(110) Ta4CoNi surface [I422], slab: large
functional: r2SCAN
O adsorption energy (r2SCAN): -2.84 eV

KTmBr4 [C2/c]
functional: HSE06
remark: 4f levels left out
calculated band gap: 5.37 eV

SrSn3Se4 [R3m]
functional: HSE06
calculated minimum direct energy gap: 0.41 eV
calculated band-gap energy (incl. SOC): 0.31 eV

Y2AgHg [Fm-3m]
functional: r2SCAN
cell volume per atom: 24.6 Å^3/atom

HfZrN2 [R-3m]
functional: LDA
compression modulus: 292 GPa

Hf7RuPd16Sn8 [Fm-3m]
functional: r2SCAN
largest site-resolved magnetic moment: 1.82 μ_B
saturation magnetisation μ_0M_s: 0.04 T
spin polarization ratio at the Fermi energy (absolute value): 29 %
FM stabilisation energy against the most favourable competing order: 79 meV per magnetic atom

InAlSe2 [I4/mcm]
functional: r2SCAN
total magnetic moment per atom: 0.00 μB/atom

C14 TiZn2
functional: r2SCAN
rigidity modulus: 79 GPa
Young's modulus: 194 GPa

Co21Ga2B6 [Fm-3m]
functional: r2SCAN
rigidity modulus: 88 GPa
Young's modulus: 235 GPa

(100) alpha-dineodymium trisulfide surface
functional: band alignment (HSE06, as a correction to r²SCAN+rVV10)
HER driving force of conduction-band electrons at pH 7 from HSE06: -1.13 eV
E(O₂/H₂O) − EV (HSE06, pH 7): 1.28 eV
lower of the HER and OER driving forces at pH 7 for the most stable facet (HSE06): -1.13 eV

Os2NbGa [Fm-3m]
functional: r2SCAN
cell volume per atom: 14.9 Å^3/atom

BaMg5Hg2 [Immm], H at an interstitial site (H(i))
functional: r2SCAN
remark: in a cell of 16 atoms
binding energy for single-H insertion: 0.41 eV
relaxation volume of one H interstitial: 0.8 Å³